Computed values

monoclinic Ni6B5 (space group C2, monoclinic); r²SCAN; discrepancy between the Ni d states below EF and those of Cu: 0.50 eV
NiP3 (space group Im-3); r²SCAN; discrepancy between the Ni d states below EF and those of Cu: 0.49 eV
monoclinic NiAsP (space group P21, monoclinic); r²SCAN; discrepancy between the Ni d states below EF and those of Cu: 0.12 eV
orthorhombic NbNiP (space group Pnma, orthorhombic); r²SCAN; discrepancy between the Ni d states below EF and those of Cu: 0.43 eV